Simulation summary

- monoclinic Ba2Ga3Si2 (No. 12): r2SCAN 3p-projected electron count per Si site in the occupied bands 3.1, centroid of the occupied Si 3p PDOS (E_F = 0) -3.30 eV
- BaRh4Sb12 (Im-3): r2SCAN+rVV10 5p-projected electron count per Sb site in the occupied bands 3.3, centroid of the occupied Sb 5p PDOS (E_F = 0) -3.92 eV
- orthorhombic ZrIrAs (No. 44): r2SCAN 4d-projected electron count per Zr site in the occupied bands 3.1, centroid of the occupied Zr 4d PDOS (E_F = 0) -2.78 eV, 5d-projected electron count per Ir site in the occupied bands 7.9, centroid of the occupied Ir 5d PDOS (E_F = 0) -3.36 eV, 4s-projected electron count per As site in the occupied bands 1.5, centroid of the occupied As 4s PDOS (E_F = 0) -12.51 eV
- rhombohedral CsSbO3 (No. 148): r2SCAN+rVV10 2p-projected electron count per O site in the occupied bands 5.1, DOS-weighted average of E − E_VBM over occupied O 2p states -1.64 eV
- monoclinic Ba2SrPuO6 (No. 14): r2SCAN+U 2p-projected electron count per O site in the occupied bands 4.9, DOS-weighted average of E − E_VBM over occupied O 2p states -2.36 eV
- trigonal Ti3P2S8 (No. 164): r2SCAN+rVV10 3d-projected electron count per Ti site in the occupied bands 2.7, centroid of the occupied Ti 3d PDOS (E_F = 0) -3.28 eV, 3p-projected electron count per P site in the occupied bands 2.8, 3p-projected electron count per S site in the occupied bands 4.5, centroid of the occupied S 3p PDOS (E_F = 0) -4.14 eV
- FrHBrCl (Pm): r2SCAN+rVV10 1s-projected electron count per H site in the occupied bands 0.5, DOS-weighted average of E − E_VBM over occupied H 1s states -5.00 eV, 4p-projected electron count per Br site in the occupied bands 5.6, DOS-weighted average of E − E_VBM over occupied Br 4p states -0.29 eV, 3p-projected electron count per Cl site in the occupied bands 5.5, DOS-weighted average of E − E_VBM over occupied Cl 3p states -2.10 eV
- orthorhombic La2Ni5Cu5 (No. 47): r2SCAN 3d-projected electron count per Cu site in the occupied bands 9.7, centroid of the occupied Cu 3d PDOS (E_F = 0) -3.31 eV
- orthorhombic Fe4Ni (No. 69): r2SCAN 3d-projected electron count per Fe site in the occupied bands 6.8, centroid of the occupied Fe 3d PDOS (E_F = 0) -2.48 eV, 3d-projected electron count per Ni site in the occupied bands 8.8, centroid of the occupied Ni 3d PDOS (E_F = 0) -2.34 eV
- monoclinic Cr3Se2S2 (No. 12): r2SCAN 3d-projected electron count per Cr site in the occupied bands 4.7, centroid of the occupied Cr 3d PDOS (E_F = 0) -2.88 eV, 4p-projected electron count per Se site in the occupied bands 4.6, centroid of the occupied Se 4p PDOS (E_F = 0) -3.77 eV, 3p-projected electron count per S site in the occupied bands 4.8, centroid of the occupied S 3p PDOS (E_F = 0) -4.47 eV
- K3Np2ZrS6 (C2/m): r2SCAN+rVV10 3p-projected electron count per K site in the occupied bands 6.0, centroid of the occupied K 3p PDOS (E_F = 0) -15.20 eV, 6d-projected electron count per Np site in the occupied bands 2.0, 5f-projected electron count per Np site in the occupied bands 4.2, centroid of the occupied Np 5f PDOS (E_F = 0) -1.16 eV, 4d-projected electron count per Zr site in the occupied bands 2.7
- tetragonal SrBiSb2 (No. 123): r2SCAN+rVV10 6s-projected electron count per Bi site in the occupied bands 1.9, centroid of the occupied Bi 6s PDOS (E_F = 0) -10.98 eV, 6p-projected electron count per Bi site in the occupied bands 3.3, centroid of the occupied Bi 6p PDOS (E_F = 0) -2.75 eV, 5s-projected electron count per Sb site in the occupied bands 1.9, centroid of the occupied Sb 5s PDOS (E_F = 0) -8.96 eV